First-principles data

ωB97M-V/C-PCM//B3LYP-D4 predicts that Ge–Si bond cleavage by aqueous OH⁻ in Ge(OSiH3)2(SiH3)-SiH3 (a cluster model of SiGe beneath its native oxide) (3 further explicit waters, etchant at 1 mol/L, an alternative to the lowest path found, associative path) (remark: this method missed its lab check; ωB97M-V's barriers for Ge and SiGe are far above those from measured etch rates) has a Gibbs free energy barrier at 25 °C (largest rise from the reactants or any preceding minimum) of 76.5 kJ mol⁻¹.
LC-ωPBE-D3(BJ)/SMD//B3LYP-D4 gives the aqueous cleavage of the Si-N bond of Si(NH2)(OH)2-N(SiH3)2 (a cluster model of silicon nitride) by HF2⁻ (3 further explicit waters, etchant at 1 mol/L, associative path) (remark: this method missed its lab check; probably overstates the barrier, as another protonated group would leave first; ωB97M-V's Si-N barriers are far below those from measured etch rates) a Gibbs free energy barrier at 25 °C (largest rise from the reactants or any preceding minimum) of 62.6 kJ mol⁻¹ and a log10 of the per-bond transition state theory rate in s⁻¹ at 25 °C in 1 M etchant of 1.8.
LC-ωPBE-D3(BJ)/SMD//B3LYP-D4 gives the aqueous cleavage of the Si-H bond of Si(SiH3)3-H (a cluster model of silicon) by HF with HCl (3 further explicit waters, etchant at 1 mol/L, its parts already together, direct path with no adduct) (remark: this method missed its lab check) a Gibbs free energy barrier at 25 °C (largest rise from the reactants or any preceding minimum) of 99.7 kJ mol⁻¹ and a lg(k/s⁻¹) per bond from Eyring theory at 25 °C and c(preassociated etchant) = 1 mol/L of -4.7.
r2SCAN-D4/SMD//B3LYP-D4 gives Si-Si bond oxidation by peracetic acid in water (Si cluster model Si(SiH3)(OH)F-SiH3) (3 further explicit waters, etchant at 1 mol/L, multistep oxidation) (remark: this method missed its lab check) a Gibbs free energy barrier at 25 °C (largest rise from the reactants or any preceding minimum) of 33.7 kJ mol⁻¹ and a log10 of the per-bond transition state theory rate in s⁻¹ at 25 °C in 1 M etchant of 6.9.
DLPNO-CCSD(T)/CBS//B3LYP-D4 plus ωB97M-V/SMD solvation gives H2O2-mediated oxidation of the SiGe model compound GeH(SiH3)F–H at the Ge–H bond in water (3 further explicit waters, etchant at 1 mol/L, an alternative to the lowest path found, one-step oxidation) (remark: this method missed its lab check; ωB97M-V's barriers for Ge and SiGe are far above those from measured etch rates) a Gibbs free energy barrier at 25 °C (largest rise from the reactants or any preceding minimum) of 146.5 kJ mol⁻¹.
PBE0-D3(BJ)/SMD//B3LYP-D4 predicts that Si–Ge oxidation by H2O2(aq) in SiGe modeled as the SiF3-GeH3 cluster (3 further explicit waters, etchant at 1 mol/L, multistep oxidation) (remark: this method missed its lab check; ωB97M-V's barriers for Ge and SiGe are far above those from measured etch rates) has a Gibbs free energy barrier at 25 °C (largest rise from the reactants or any preceding minimum) of 46.5 kJ mol⁻¹ and a log10 of the per-bond transition state theory rate in s⁻¹ at 25 °C in 1 M etchant of 4.7.
PBE0-D3(BJ)/SMD//B3LYP-D4 predicts that cleavage of the Hf–O bond of HfF3–OSi(OH)3, a molecular model of hafnium silicate, by H2O2 in aqueous solution with retention of the O–O linkage (3 further explicit waters, etchant at 1 mol/L, a path on which the metal first binds the new group) (remark: this method missed its lab check; the metal has fewer neighbors than in many solids, so may react far more easily than its film; the metal may hold too few waters; ωB97M-V's barriers on metals are below measured ones; forms with a further bridge, which can be much lower, were left out) has a Gibbs free energy barrier at 25 °C (largest rise from the reactants or any preceding minimum) of 58.0 kJ mol⁻¹ and a log10 of the per-bond transition state theory rate in s⁻¹ at 25 °C in 1 M etchant of 2.6.
LC-ωPBE-D3(BJ)/SMD//B3LYP-D4 gives the aqueous cleavage of the In-O bond of In(OH)2(H2O)-OZn(OH)(H2O)2 (a cluster model of an oxide of In, Ga, Zn or Sn, such as IGZO or ITO) by oxalic acid (3 further explicit waters, etchant at 1 mol/L, a path on which the metal first binds the new group) (remark: this method missed its lab check; the metal has fewer neighbors than in many solids, so may react far more easily than its film; the metal may hold too few waters; ωB97M-V's barriers on metals are below measured ones; forms with a further bridge, which can be much lower, were left out) a Gibbs free energy barrier at 25 °C (largest rise from the reactants or any preceding minimum) of 37.9 kJ mol⁻¹ and a log10 of the per-bond transition state theory rate in s⁻¹ at 25 °C in 1 M etchant of 6.1.
ωB97M-V/SMD//B3LYP-D4 gives the aqueous cleavage of the Si-O bond of SiH3-OSiH3 (a cluster model of hydrogen silsesquioxane) by water (helped by H3PO4) (3 further explicit waters, etchant at 1 mol/L, direct path with no adduct) (remark: this method missed its lab check) a Gibbs free energy barrier at 25 °C (largest rise from the reactants or any preceding minimum) of 76.9 kJ mol⁻¹, a log10 of the per-bond transition state theory rate in s⁻¹ at 25 °C in 1 M etchant of -0.7 and a log_10 of the second-order transition-state theory rate constant per bond in M⁻¹ s⁻¹ (25 °C, dilute limit) of -0.7.
r2SCAN-D4/SMD//B3LYP-D4 predicts that the aqueous cleavage of the In-O bond of In(OH)2(H2O)-OGa(OH)2(H2O) (a cluster model of an oxide of In, Ga, Zn or Sn, such as IGZO or ITO) by HF with H3O⁺ (3 further explicit waters, etchant at 1 mol/L, its parts already together, a path on which the metal first binds the new group) (remark: this method missed its lab check; the metal has fewer neighbors than in many solids, so may react far more easily than its film; the metal may hold too few waters; ωB97M-V's barriers on metals are below measured ones; forms with a further bridge, which can be much lower, were left out) has a Gibbs free energy barrier at 25 °C (largest rise from the reactants or any preceding minimum) of 50.1 kJ mol⁻¹ and a lg(k/s⁻¹) per bond from Eyring theory at 25 °C and c(preassociated etchant) = 1 mol/L of 4.0.
PBE0-D3(BJ)/SMD//B3LYP-D4 predicts that Si-N bond breaking in silicon nitride (modeled by the cluster Si(NH2)2(OH)-NHSiH3) by an aqueous etchant of HF plus HCl (3 further explicit waters, etchant at 1 mol/L, its parts already together, an alternative to the lowest path found, associative path) (remark: this method missed its lab check; the vibrations don't confirm a saddle; ωB97M-V's Si-N barriers are far below those from measured etch rates) has a Gibbs free energy barrier at 25 °C (largest rise from the reactants or any preceding minimum) of 43.0 kJ mol⁻¹.
r2SCAN-D4/SMD//B3LYP-D4 predicts that Ge–Ge bond rupture on HF2⁻ attack in aqueous medium (germanium represented by the cluster GeH(GeH3)(OH)–GeH3) (3 further explicit waters, etchant at 1 mol/L, an alternative to the lowest path found, associative path) (remark: this method missed its lab check; rough, as a constrained structure stands in for a saddle; ωB97M-V's barriers for Ge and SiGe are far above those from measured etch rates) has a Gibbs free energy barrier at 25 °C (largest rise from the reactants or any preceding minimum) of 118.4 kJ mol⁻¹.